DFT results

rVV10 predicts that a 2D slab of VTeSe₄ (P1̄) (1 ML) has a formation energy of -0.1 eV per atom.
DFT-LDA gives the (100) surface of Ba-Au-Sn compound Ba₂Au₂Sn (Immm) (4.8 Å thick film) an EA of 2.3 eV.
TM gives a 2D slab of TlGeF₂Br (P2₁/m) (2-layer slab) (remark: doubtful: the cell may not be fully relaxed) a calculated energy gap of 2.6 eV.
vdW-DF-cx predicts that marcasite-type NiSe₂(001) (Pnnm) (9.1 Å thick film) has an electron work function of 5.0 eV.
DFT (PBEsol) gives a substitutional tin impurity at the germanium site (Sn_Ge) in iron gallium germanide FeGaGe (Fddd) (substituted fraction x = 1/12) a density of states N(E) averaged over approximately EF ± 0.4 eV of 0.518 states/eV per atom, a spin polarization near the Fermi level of -23.47 %, a net spin magnetisation per cell of 12.13 Bohr magnetons and a largest atomic spin magnetic moment of 1.214 Bohr magnetons.
MACE-MPA-0 (machine-learned potential) predicts that the Ru-Rh-Pd compound RuRh₂Pd (P4/mmm) has a lowest optical phonon frequency at Γ (imaginary shown as negative) of 107.9 cm^-1.
r2SCAN meta-GGA gives a neutral missing zirconium atom (V_Zr) (13-fold site) in zirconium sulfide Zr₃S (P1) (32-atom supercell) a density of states N(E) averaged over approximately EF ± 0.4 eV of 0.770 states/eV per atom.
HSE06 hybrid DFT predicts that Ruddlesden-Popper Sr₃Fe₂O₆(101) (3.7 Å thick film) (remark: not the ground state) has a calculated energy gap of 3.5 eV.
DFT (PBEsol) predicts that L10 NiPt (P4/mmm) (remark: doubtful) has an E_MAE (easy axis > 0) of 0.544 meV atom⁻¹ and a MAE per unit volume (positive for easy-axis anisotropy) of 6.791 MJ/m³.
HSEsol gives a neutral Ru-on-Al antisite (next to 6 Al, 2 Cu and 6 Ru) in NbRu4CuAl4 (Amm2) (40-atom cell) a density of states N(E) averaged over approximately EF ± 0.4 eV of 0.227 states/eV per atom.
HSEsol gives the (100) surface of Ni-Cu compound NiCu (Pnma) (10.5 Å thick film) (remark: doubtful) a spin polarization near the Fermi level of -21.68 %.
rVV10 predicts that a 2D slab of MgSnAt₄ (C2/m) (1 ML) has a formation energy of -0.7 eV per atom.
HSE03 predicts that D03 Mg₃Y has a density of states N(E) averaged over approximately EF ± 0.4 eV of 0.409 states/eV per atom.
DFT (PBEsol) predicts that a neutral zirconium antisite on the bismuth site (Zr_Bi) in Hf-Zr-Bi compound HfZrBi (I4mm) (27-atom supercell, referenced to the pure elements) has a formation enthalpy of 1.4 eV.
HISS+SOC gives Fr₂VOF₅(100) (I4mm) (12.7 Å thick film) a calculated smallest direct gap of 5.509 eV.
r2SCAN meta-GGA gives the V-Ag compound V₃Ag₄ (Fmmm) (remark: doubtful: the cells may differ in a second way, such as a distortion that only some of them made, so their differences needn't come from the stated change) a density of states N(E) averaged over approximately EF ± 0.4 eV of 0.855 states/eV per atom.